At the AM05 level, Rh4Sn3Pb5 (space group #215) (under uniaxial strain of -1.2% in the [110] direction) shows a V/N of 23 Å³ per atom.
At the LDA level, SiH3Br (silyl bromide) (space group #36) (at p = 3 GPa) (remark: doubtful: it relaxed to a cell whose proportions differ from the given one's by over 8%) shows a V/N of 13 Å³ per atom.
According to LDA, ordered Ga0.5Al0.5N (space group #129) ((001) in-plane biaxial strain of +1.6%) has a V/N of 9 Å³ per atom.
According to PBEsol, MgHgZn2Se4 (space group #115) ((001) in-plane biaxial strain of -3%) has a V/N of 24 Å³ per atom.
According to PBEsol, Ba2Pd2SiGe5 (space group #38) has a V/N of 21 Å³ per atom.
At the PBEsol level, In4AlP4As (space group #119) shows a V/N of 25 Å³ per atom.
According to PBEsol, Na2HgBr4 (space group Cmmm) has a V/N of 29 Å³ per atom.
At the PET-MAD-S 1.6 (machine-learned potential) level, Ti3MoIn2 (space group #123) shows a V/N of 18 Å³ per atom.
At the r2SCAN+SOC level, Ir2B (space group #194) shows a V/N of 12 Å³ per atom.
At the r²SCAN level, SrPdSi (space group #194) shows a V/N of 24 Å³ per atom.
At the r2SCAN+rVV10 level, Ca2HfTaN4 (space group #10) shows a V/N of 12 Å³ per atom.
At the MACE-MPA-0 (machine-learned potential) level, W2GeSi3 (space group Cm) shows a V/N of 14 Å³ per atom.